Simulation summary

TiAl₄O₈ in C2/m
functional: DFT-PBEsol
direction-averaged optical dielectric constant: 3.766
directionally averaged long-wavelength refractive index: 1.941

Zn3CdO2S2 in C2, +3% biaxial strain in the (001) plane, other dimensions held
functional: DFT-r2SCAN
remark: doubtful
direction-averaged optical dielectric constant: 5.482
directionally averaged long-wavelength refractive index: 2.341

fergusonite NbLaO₄ in C2/c, -1% biaxial strain in the (010) plane
functional: r2SCAN+D3(BJ)-ATM
direction-averaged optical dielectric constant: 4.433
directionally averaged long-wavelength refractive index: 2.105
experiment: unstrained NbLaO4 (fergusonite, C2/c): refractive index = 2.187 (single crystal, greatest principal value)

InAlS₂Se in Cc
functional: DFT-PBEsol
direction-averaged optical dielectric constant: 5.307
directionally averaged long-wavelength refractive index: 2.304